Calculated properties

Crystal & Space group & Functional & Remark & Result \\
\hline
film of bismuth indate (110) on orthorhombic cesium lead bromide (010) & - & r2SCAN+rVV10 & - & work of separation 0.798 J m⁻²; closest atomic contact across the interface 2.32 angstrom; interface dipole potential step ΔV -2.23 eV \\
antimony telluride (0001) on a hafnium triselenide (001) substrate & - & r2SCAN+rVV10 with HSE06 band edges & - & VBM of Sb$_2$Te$_3$ relative to HfSe$_3$ 0.609 eV; CBM of Sb$_2$Te$_3$ relative to HfSe$_3$ -0.00646 eV \\
Cu2InGaTe4 & I-4 & r2SCAN & - & total magnetic moment per atom 0.0 Bohr magnetons per atom \\
film of platinum monogermanide (101) on boron arsenide (110) & - & r2SCAN+rVV10 & this method failed a lab check: work of separation & work of separation 1.92 J m⁻² \\
junction between ZnSe$_{0.9375}$S$_{0.0625}$ and Zn$_{0.75}$Mg$_{0.25}$S$_{0.1875}$Se$_{0.8125}$, (001) orientation, at the in-plane lattice constant of ZnSe & - & HSE06+SOC & - & CBM of Zn0.75Mg0.25S0.1875Se0.8125 relative to ZnSe0.9375S0.0625 0.0551 eV; VBM of ZnSe0.9375S0.0625 relative to Zn0.75Mg0.25S0.1875Se0.8125 0.274 eV; computed energy gap of ZnSe0.9375S0.0625 2.34 eV; computed energy gap of Zn$_{0.75}$Mg$_{0.25}$S$_{0.1875}$Se$_{0.8125}$ 2.67 eV \\
zirconium(0001)–MoSSe monolayer (Se side down) interface & - & r2SCAN+rVV10 & the sheet didn't stay whole & unrelaxed W$_{sep}$ 2.26 J m⁻²; interlayer spacing at the contact 2.04 angstrom; work function Φ of the contact 4.37 eV; sheet-induced vacuum level shift 0.626 eV \\
film of gadolinium aluminate (100) on gadolinium oxide (110), fit 2 & - & r2SCAN+rVV10 & - & work of separation 1.82 J m⁻²; closest atomic contact across the interface 2.21 angstrom; interface dipole potential step ΔV 1.50 eV \\
Zr$_2$SnC MAX phase & - & r2SCAN & - & atomic volume 18 Å³ per atom \\